## electron-impact cracking of WOCl gas to WCl⁺ + O + 2e⁻
B2GP-PLYP-D3(BJ)//ωB97X-D3(BJ) results
remark: not checked against measurements
thermodynamic threshold (T = 0 K): 15.62 eV

## gas-phase dissociative electron attachment e⁻ + GaMe2(nBu) → GaMe2⁻ + nBu
PBE0-D3(BJ)//ωB97X-D3(BJ) results
remark: not checked against measurements
thermodynamic threshold (T = 0 K): 2.05 eV